Simulation summary

Within r2SCAN, SrLa₄Sb₄Te [I4/mmm] is found to have a net magnetization of 0.00 μB/atom. Within optB86b-vdW, P [Pm-3m] is found to have a net magnetization of 0.00 μB/atom.